crystal	symmetry	case	method	remark	result	observed
CrInTe4	P2/m	-4.5% uniaxial strain along [010], other dimensions held	HSE06 hybrid DFT	-	theoretical VBM–CBM gap 0.0 eV	-
CrAg2O2	P-3m1	spins up-up-down	DFT (PBEsol)	-	mean NN distance 2.061 Å	-
In3Sc3Sb2Te4	P-1	-	r2SCAN meta-GGA	-	volume per atom 29 Å^3/atom	-
WIn6O12	R-3	-	DFT (PBEsol)	-	hole eff. mass (directional harmonic avg.) 6.914 m_0	-
MgPb3Se2Te2	Cmm2	-	HSE06+BSE	-	median optical excitation energy 2.657 eV	-
Ti2U	Fd-3m	-	HSE03	-	theoretical VBM–CBM gap 0.0 eV	-
CsBe4P3	P4/mmm	-	mBEEF	-	formation energy -0.5 eV per atom	-
Al5In2P3As4	R3m	-	MACE-MPA-0+D3(BJ) (machine-learned potential)	-	volume per atom 23 Å^3/atom	-
Au4PdY	F-43m	-	DFT (PBEsol)	-	lowest q = 0 optical phonon frequency ν_opt (minus sign if imaginary) 22.67 cm⁻¹	-
HgRb2F6	Fm-3m	-	PET-MAD-S 1.6 (machine-learned potential)	-	bulk modulus K 17 GPa	-
AlAgSiTe4	I-4	-	PET-OMAD-S (machine-learned potential)	-	bulk modulus K 32 GPa	-
Sn2In2Au5	P-3m1	at 1 GPa	DFT-LDA	doubtful: it relaxed to a cell whose proportions differ from the given one's by over 8%	electronic DOS in a window of about ±0.2 eV centered on the Fermi energy 0.304 states/eV per atom	-
Cr3Si-type PtTi3	-	+2.25% shear strain between [110] and [001]	r2SCAN meta-GGA	-	electronic DOS in a window of about ±0.2 eV centered on the Fermi energy 1.186 states/eV per atom; strain-induced change in total energy 1.302 meV atom⁻¹; tangential stress 1.193 GPa	-
wurtzite AlN	P63mc	+4.5% shear strain between [1-100] and [11-20]	r2SCAN meta-GGA	-	average electron effective mass 0.31 m_0	-
Ag3Au4	Immm	-	HSE06 hybrid DFT	-	volume per atom 18 Å^3/atom	-
Heusler GaCo2Fe	-	-0.8% biaxial strain in the (001) plane	mBEEF	-	net spin moment 1.3 μB per atom	unstrained GaCo2Fe (Fm-3m): saturation moment per atom 1.3 μB (low temperature compared to Tc, SQUID magnetometry)